Task: estimate the DFT-PBE result for K₂PbSnBr₆ in P4/mmm (at 1 GPa).
Answer: hole effective mass (harmonic mean over directions) 0.084 m_e

Task: estimate the DFT-PBEsol result for RuBi₂ in Pnnm (cell parameters taken from RuSb₂).
Answer: Debye temperature from elastic constants 276.3 K